{"formula": "amorphous In-Ga-Zn oxide (In:Ga:Zn = 2:2:1)", "case": "O atom (bonded to 2 In and 2 Ga; to 2 In and 1 Ga without the defect; 3.28 Å from the defect) at interstitial H (charge +1; as a hydroxyl; nearest metals Ga at 2.3 Å, Ga at 2.4 Å, Ga at 2.6 Å, Zn at 2.7 Å and In at 2.7 Å)", "xc": "r²SCAN", "remark": "such values missed their lab check; a learned potential made the glass", "¹⁷O NMR quadrupolar coupling parameter C_Q [MHz]": -3.18, "electric field gradient asymmetry parameter": 0.85}
{"formula": "amorphous indium gallium oxide with an atomic In:Ga ratio of 2:1", "case": "O atom (bonded to 2 In and 1 Ga; 3.15 Å from the defect) at interstitial H (charge -1; as H on metal; nearest metals In at 1.9 Å, In at 1.9 Å, In at 2.8 Å, In at 3.0 Å and In at 3.3 Å)", "xc": "LAK on r2SCAN geometries", "remark": "such values missed their lab check; a learned potential made the glass; usually not the lowest form at this charge; includes a lasting rearrangement of the glass", "¹⁷O NMR quadrupolar coupling parameter C_Q [MHz]": 4.84}
{"formula": "amorphous InGaZnO4 (a-InGaZnO4)", "case": "O atom (bonded to 3 In; 3.08 Å from the defect) at an O vacancy (charge 0; the missing O was bonded to 2 Ga and 1 Zn; nearest metals Ga at 1.4 Å, Ga at 1.5 Å, Zn at 2.8 Å, In at 2.9 Å and In at 3.4 Å)", "xc": "HSE06 on r2SCAN geometries", "remark": "such values missed their lab check; a learned potential made the glass; includes a lasting rearrangement of the glass", "¹⁷O NMR quadrupolar coupling parameter C_Q [MHz]": 5.91}
{"formula": "amorphous InGaZnO_x (In/Ga/Zn molar ratio 1/1/2)", "case": "O atom (bonded to 1 In and 2 Zn; 2.42 Å from the defect) at an O vacancy holding one H (charge -1; as H on metal; the missing O was bonded to 2 In and 2 Zn; nearest metals Zn at 1.6 Å, In at 1.9 Å, Zn at 2.3 Å, In at 2.8 Å and Zn at 3.5 Å)", "xc": "LAK on r2SCAN geometries", "remark": "such values missed their lab check; a learned potential made the glass; metals trap two of the electrons, and in HSE06 such forms are almost never as stable as charge +1", "¹⁷O NMR quadrupolar coupling parameter C_Q [MHz]": 3.57}
{"formula": "amorphous In-Ga-Zn oxide (In:Ga:Zn = 1:1:4)", "case": "O atom (bonded to 1 In and 3 Zn; 3.32 Å from the defect) at an O vacancy (charge +2; the missing O was bonded to 1 In, 1 Ga and 1 Zn; nearest metals In at 2.3 Å, Zn at 2.5 Å, Ga at 2.7 Å, In at 3.4 Å and In at 3.5 Å)", "xc": "r²SCAN", "remark": "such values missed their lab check; a learned potential made the glass; the sign means little, as η is near 1", "¹⁷O NMR quadrupolar coupling parameter C_Q [MHz]": 1.92, "electric field gradient asymmetry parameter": 0.99}
{"formula": "amorphous InGaZnO_x (In/Ga/Zn molar ratio 4/2/3)", "case": "O atom (neighbours In at 2.14 Å (which has 4 O), In at 2.17 Å (6 O), In at 2.37 Å (6 O), In at 2.38 Å (7 O); 2.74 Å from the defect) at an O vacancy holding one H (charge +1; as H on metal; the missing O was bonded to 2 In and 2 Zn; nearest metals Zn at 1.8 Å, Zn at 1.9 Å, In at 2.0 Å, In at 2.6 Å and In at 3.7 Å)", "xc": "LAK on r2SCAN geometries", "remark": "such values missed their lab check; a learned potential made the glass", "¹⁷O NMR quadrupolar coupling parameter C_Q [MHz]": 2.11, "electric field gradient asymmetry parameter": 0.67}
{"formula": "amorphous InGaZnO_x (In/Ga/Zn molar ratio 3/1/2)", "case": "O atom (bonded to 3 In and 1 Zn at 2.07 to 2.25 Å), quenched structure 5, no defects", "xc": "r²SCAN", "remark": "such values missed their lab check; a learned potential made the glass", "¹⁷O NMR quadrupolar coupling parameter C_Q [MHz]": -1.80, "electric field gradient asymmetry parameter": 0.48}
{"formula": "amorphous Ga-Zn oxide (Ga:Zn = 1:1)", "case": "O atom (bonded to 1 Ga and 2 Zn; 3.27 Å from the defect) at an O vacancy holding one H (charge -1; as H on metal; the missing O was bonded to 2 Ga and 2 Zn; nearest metals Ga at 1.3 Å, Zn at 1.8 Å, Zn at 2.1 Å, Zn at 3.2 Å and Zn at 3.4 Å)", "xc": "LAK on r2SCAN geometries", "remark": "such values missed their lab check; a learned potential made the glass; metals trap two of the electrons, and in HSE06 such forms are almost never as stable as charge +1", "¹⁷O NMR quadrupolar coupling parameter C_Q [MHz]": 3.82}
{"formula": "amorphous indium gallium oxide with an atomic In:Ga ratio of 1:1", "case": "O atom (bonded to 2 In and 2 Ga at 1.82 to 2.45 Å), quenched structure 1, no defects", "xc": "HSE06 on r2SCAN geometries", "remark": "such values missed their lab check; a learned potential made the glass", "¹⁷O NMR quadrupolar coupling parameter C_Q [MHz]": -2.98}
{"formula": "amorphous InGaZnO_x (In/Ga/Zn molar ratio 4/1/1)", "case": "O atom (bonded to 2 In and 2 Zn; 2.26 Å from the defect) at interstitial H (charge -1; as a hydroxyl; nearest metals Ga at 2.5 Å, Zn at 2.7 Å, In at 2.7 Å, Zn at 3.1 Å and In at 3.2 Å)", "xc": "LAK on r2SCAN geometries", "remark": "such values missed their lab check; a learned potential made the glass; it may ionize in a larger cell; metals trap two of the electrons, and in HSE06 such forms are almost never as stable as charge +1", "¹⁷O NMR quadrupolar coupling parameter C_Q [MHz]": -1.59}
{"formula": "amorphous InGaZnO_x (In/Ga/Zn molar ratio 1/2/1)", "case": "O atom (of a hydroxyl; neighbours Ga at 2.03 Å (which has 5 O), Ga at 2.05 Å (5 O), Zn at 2.22 Å (5 O); H at 0.981 Å; 0.98 Å from the defect) at interstitial H (charge +1; as a hydroxyl; nearest metals Ga at 2.4 Å, Ga at 2.4 Å, Zn at 2.4 Å, Ga at 2.7 Å and Zn at 2.9 Å)", "xc": "r²SCAN", "remark": "such values missed their lab check; a learned potential made the glass", "¹⁷O NMR quadrupolar coupling parameter C_Q [MHz]": -5.18, "electric field gradient asymmetry parameter": 0.74}
{"formula": "amorphous InGaZnO_x (In/Ga/Zn molar ratio 1/4/1)", "case": "O atom (bonded to 3 Ga at 1.86 to 1.92 Å), quenched structure 2, no defects", "xc": "r2SCAN with semicore states", "remark": "such values missed their lab check; a learned potential made the glass", "¹⁷O NMR quadrupolar coupling parameter C_Q [MHz]": 5.59}